| crystal | system | method | remark | log10 of the Eyring rate per bond in s⁻¹ (80 °C, 1 mol/L of preassociated etchant) |
|---|---|---|---|---|
| Si–Si cleavage step in silicon wet etching by aqueous HF/acetic acid (cluster model Si(SiH₃)(OH)₂-SiH₃) | microsolvated by 3 additional H2O, c(preassociated etchant) = 1 mol/L, associative path | LC-ωPBE-D3(BJ)/SMD//B3LYP-D4 | this method missed its lab check; the change with temperature is unreliable | -0.9 |